Computed values

amorphous In-Ga-Zn oxide (In:Ga:Zn = 2:1:1), O atom (of a hydroxyl; neighbours Zn at 2.06 Å (which has 4 O), In at 2.23 Å (5 O), In at 2.42 Å (6 O); H at 0.978 Å; 0.98 Å from the defect) at interstitial H (charge +1; as a hydroxyl; nearest metals Zn at 2.5 Å, In at 2.7 Å, In at 2.8 Å, In at 3.2 Å and In at 3.2 Å); LAK with a full core hole on r²SCAN geometries (remark: such values missed their lab check; a learned potential made the glass); shift of the onset of the O K-edge absorption (relative to the same atom without the defect): 1.97 eV; shift of the centroid of the O K-edge absorption (relative to the same atom without the defect): 0.97 eV
aqueous cleavage of the Zn-O bond of Zn(OH)(H2O)2-OZn(OH)(H2O)2 (a cluster model of an oxide of In, Ga, Zn or Sn, such as IGZO or ITO) by H2O2 (keeping its O-O bond), 3 additional explicit waters, etchant concentration 1 mol/L, via initial coordination of the entering group to the metal; ωB97M-V/C-PCM//B3LYP-D4 (remark: this method missed its lab check; the metal has fewer neighbors than in many solids, so may react far more easily than its film; the metal may hold too few waters; ωB97M-V's barriers on metals are below measured ones; forms with a further bridge, which can be much lower, were left out); Gibbs energy barrier at 25 °C (largest rise from the reactants or any minimum reached first): 31.4 kJ/mol; log10 of the Eyring rate per bond in s⁻¹ (25 °C, 1 mol/L of etchant): 7.3
single Mg_Al defect 5.7 Å beneath the Al-terminated NiAl(100) surface; r²SCAN+rVV10 on rescaled rev-vdW-DF2 geometries (remark: the same calculation in rev-vdW-DF2 missed its lab check on pure metals; the clean slab may be magnetic); substitution energy (Mg taken from solid Mg, Al returned to solid Al): 1.07 eV
Cs adatom on a free-standing InSe monolayer containing a single top-layer Se vacancy; HSE06+rVV10 on r²SCAN+rVV10 geometries (remark: the same calculation in r2SCAN+rVV10 missed its lab check); binding energy (at its deepest site, against the free atom, positive if bound): 2.61 eV; energy relative to an adatom on the pristine sheet (at its deepest site): -0.80 eV
OsAl (Pm3̄m), I bound to the Os vacancy, I with 8 Al and 6 Os neighbors; PBEsol on rescaled r²SCAN geometries (remark: not checked against measurements; the lowest interstitial has a host atom off its site, which may take a high barrier to reach; the small cell strains the interstitial, raising its energy); binding energy of interstitial I to the vacancy (positive if they attract, without zero-point energy): 7.29 eV; binding energy of interstitial I to the vacancy (positive if they attract, with zero-point energy from r2SCAN): 7.30 eV
C on Si's site near the interface of pseudomorphic Si0.75Ge0.25 on Si(001), z = 3.4 Å into Si₀.₇₅Ge₀.₂₅, with z = 0 at interface 1; DFT-HSE06 (remark: one site in one model; shallow levels aren't counted); stable charge across the gap of Si0.75Ge0.25: 0.00 e
non-crystalline In-Zn oxide of metal composition In:Zn = 1:2, O atom (bonded to 2 In and 2 Zn; 2.81 Å from the defect) at an O vacancy (charge +2; the missing O was bonded to 3 Zn; nearest metals Zn at 2.1 Å, Zn at 2.2 Å, Zn at 2.8 Å, Zn at 2.8 Å and Zn at 3.2 Å); DFT-r2SCAN (remark: not checked against measurements; a learned potential made the glass; without the cell's charged background, about 0.2 eV higher per unit of positive charge; with the core hole its sign may differ); initial-state O 1s binding-energy shift (relative to its element's mean in the defect-free film): 0.46 eV; initial-state O 1s binding-energy shift (relative to the same atom without the defect): 0.39 eV
MoS₂, 5 layers, AbA CaC AbA BcB CaC stacking, anion positions in capital letters, lowest atomic plane first; rev-vdW-DF2 (remark: not checked against measurements; this method probably binds layers somewhat too strongly); interlayer binding energy (per interface): 22.66 meV/Å²
Zn₂SnO₄ (P₄₁₂₂) with a 3.12% Si fraction on the Zn sublattice (7.7×10²⁰ cm⁻³), periodic neutral impurity centers of point group 2, first coordination shell of 4 O, pristine r2SCAN lattice vectors, non-SOC calculation; DFT-r2SCAN (remark: not checked against measurements; another form is close in energy, and other methods may prefer it); dopant scattering potential for electrons (rms matrix element times cell volume, between states 0.63 Å⁻¹ apart and 1.11 eV from the band edge): 90 eV Å³
interstitial H atom close to the interface of a-Al₂O₃ with bixbyite-type In₂O₃(001), 2.3 Å inside c-In₂O₃ (bixbyite) from interface #1, 1 O neighbours at charge +1, 2 In neighbours at charge -1; TASK (remark: one site in one model; its depth differs with its charge; the same calculation in HSE06 missed its lab check); effective correlation energy U (charge 0): -3.93 eV
SiC (F4̄3m), arsenic on the silicon sublattice at the Si-core 90° Shockley partial dislocation, Burgers vector 1/6⟨112⟩, line along ⟨110⟩, glide plane (111), core structure: glide set, with the double-period reconstruction, one defect per 12.3 Å of line; DFT-r2SCAN (remark: this method missed its lab check in Si); binding energy to the dislocation (positive if they attract, Fermi level 0.52 eV above the valence band): 0.91 eV; binding energy to the dislocation (positive if they attract, Fermi level 1.72 eV above the valence band): 0.91 eV
defect complex of an oxygen vacancy and an added nitrogen atom near the a-Al₂O₃/a-InGaZnO₄ heterointerface, 0.6 Å into the a-Al₂O₃ from interface 1; DFT-r2SCAN (remark: one site in one model; the passivant doesn't stay bonded at the defect; includes a wider rearrangement of the stack; its depth differs with its charge; the same calculation in HSE06 missed its lab check); transition level above valence band of amorphous InGaZnO4 (+4/-1): 1.04 eV